First-principles data

According to PBEsol ΔSCF on r2SCAN geometries, the H interstitial in CdTe (charge -1, atom: Te with 4 Cd at 2.80 to 3.33 Å, 5.3 Å from the defect) (remark: such values missed their lab check, which had only other elements) has a change in tellurium 3d binding energy from its perfect-crystal value of -0.44 eV.